Simulation summary

DFT (PBEsol) run on BAlSbAs in Pm, 3/3 superlattice finished: mean distance from Sb to its 4 nearest neighbours = 2.454 Å, mean distance from As to its 4 nearest neighbours = 2.308 Å
DFT (PBE) run on In2Al2P2BiSb in Pm, 1 + 1 superlattice finished: mean distance from Sb to its 4 nearest neighbours = 2.747 Å, mean distance from Bi to its 4 nearest neighbours = 2.807 Å
r2SCAN meta-GGA run on Mg2Cu2SnSb in Pmn21, 2 + 2 superlattice finished: mean distance from Sb to its 4 nearest neighbours = 2.663 Å